First-principles data

## Au3Zn (P-6m2, #187)
SevenNet-0 (machine-learned potential) results
elastic stiffness coefficient c44: 16.16 GPa
ν (Hill average): 0.452
v_L (polycrystal): 3.011 km/s
isotropic aggregate V_S: 0.894 km/s
Θ_D (elastic): 116.7 K